Cs3Pb2MgBr9 (P-3m1) by r²SCAN + spin-orbit coupling => SOC-corrected r2SCAN band gap 2.38 eV
C₁₂H₁₈Cl₄N₂ (P1̄, no. 2) by r²SCAN + spin-orbit coupling => SOC-corrected r2SCAN band gap 3.71 eV
Na2 Nb1 Se3 (P1̄, no. 2) by r²SCAN + spin-orbit coupling => SOC-corrected r2SCAN band gap 0.64 eV
K4 Mg1 O12 W3 (P1̄, no. 2) by r²SCAN + spin-orbit coupling => SOC-corrected r2SCAN band gap 5.38 eV
C₂₆H₂₄Cd₂N₆O₁₄ (P1̄, no. 2) by r²SCAN + spin-orbit coupling => SOC-corrected r2SCAN band gap 2.27 eV
Ag1 Bi1 F6 Pb1 (P3̄1c, no. 163) by r²SCAN + spin-orbit coupling => SOC-corrected r2SCAN band gap 3.12 eV
alpha-HgCrO₄ by r²SCAN + spin-orbit coupling => SOC-corrected r2SCAN band gap 1.95 eV
Cl3 Sr1 Tl1 (Cmcm, no. 63) by r²SCAN + spin-orbit coupling => SOC-corrected r2SCAN band gap 4.15 eV